First-principles data

Q: What does HSE06@PBE give for 8H-ZnS in P63mc (+4.5% uniaxial strain along [0001], other dimensions held)?
A: The calculated electronic band gap is 2.8 eV.
Experiment gives unstrained ZnS (8H, P63mc) a band gap of 3.83 eV.

Q: What does HSEsol give for BN in Fm-3m?
A: The calculated electronic band gap is 2.2 eV.
Measurements on BN (hexagonal, P63/mmc) find a band gap of 5.97 eV (bulk).

Task: estimate the HSE06 result for β-LiAlH4.
Answer: calculated electronic band gap 4.9 eV

Q: What does r2SCAN give for LaCuS2 in P21/c (P = 4 GPa)?
A: The calculated electronic band gap is 1.5 eV.

Q: What does HSE06@PBE give for monoclinic NaOH in P21/m?
A: The calculated electronic band gap is 4.6 eV.

Q: What does HSE06 give for RbYCr2O6 in P4/mmm (antiferromagnetic order between adjacent (100) planes) (remark: doubtful: the step to a band edge, which was taken from another method's bands, may not hold here)?
A: The calculated electronic band gap is 0.6 eV.

Task: estimate the GW (G0W0 from PBE) result for ZrO2 in P42/nmc (-1% uniaxial strain along [110]).
Answer: calculated electronic band gap 5.5 eV
When unstrained ZrO2 (tetragonal, P42/nmc) is measured, the band gap is 5.8 eV.

Task: estimate the LDA result for WTe3O12 in Pmm2.
Answer: calculated electronic band gap 0.0 eV

Task: estimate the LDA result for ZrSSe in P3m1 (remark: doubtful: the gap is so narrow that the bands may be crossed or inverted).
Answer: calculated electronic band gap 0.1 eV
Measurements on ZrSSe (P-3m1) find a band gap of 1.46 eV (single crystal, n-type, approximate).

Task: estimate the HSE03 result for delta-HAlO2 in Pmn21.
Answer: calculated electronic band gap 7.6 eV

Task: estimate the PBE0@PBE result for RbYCdN2 in P222 (under biaxial strain of -1.2% in the (100) plane).
Answer: calculated electronic band gap 1.9 eV

Task: estimate the PBEsol result for ZrRuSi2 in Pmc21.
Answer: calculated electronic band gap 0.0 eV